Simulation summary

- Zr5Cu2Al (space group C2/m), Ga substituting for Al, 1 in 4: r2SCAN substitution energy -0.13 eV
- Ge3Si2 (space group C2/c), In substituting for Ge (site 1 of 3), 1 in 18: MACE-MPA-0 (machine-learned potential) substitution energy 0.83 eV